Calculated properties

A substitutional antimony impurity at the calcium site (SbCa) in RbCaH2F (P4/mmm) (1-in-6 replacement) was studied in TM (remark: doubtful: it includes the strain energy of another functional's geometry), where its substitution energy equals 4.55 eV.

A substitutional scandium impurity at the aluminum site (ScAl) in Pt3Al (P4/mbm) (1-in-8 replacement) was studied in mBEEF (remark: doubtful: it includes the strain energy of another functional's geometry), where its substitution energy equals -1.51 eV.

A substitutional cadmium impurity at the gallium site (CdGa) (site 4 of 4) in ordered In0.125Ga0.5Al0.375As (Pm) (1-in-16 replacement) was studied in r2SCAN+D3(BJ) (remark: doubtful), where its substitution energy equals 1.21 eV.

Within PET-OMat-S (machine-learned potential), a substitutional copper impurity at the rhodium site (CuRh) in YRh4Ge2 (P42/mnm) (1-in-16 replacement) is found to have a substitution energy of 0.52 eV.

A substitutional cadmium impurity at the tantalum site (CdTa) in B-tantala (1-in-8 replacement) was studied in HSE, where its substitution energy equals 12.83 eV.

Within GGA-PBEsol, a substitutional antimony impurity at the iridium site (Sb_Ir) in L10 VIr (P4/mmm) (1-in-16 replacement) is found to have a substitution energy of 0.81 eV.

Within PET-OMat-S (machine-learned potential), a substitutional cadmium impurity at the tantalum site (CdTa) in cubic Laves phase TaCr2 (1-in-8 replacement) is found to have a substitution energy of 1.85 eV.

Within optB88-vdW, cadmium on a lattice site (CdW) in tungsten (Im-3m) (1-in-32 replacement) (remark: doubtful: it includes the strain energy of another functional's geometry) is found to have a substitution energy of 2.31 eV.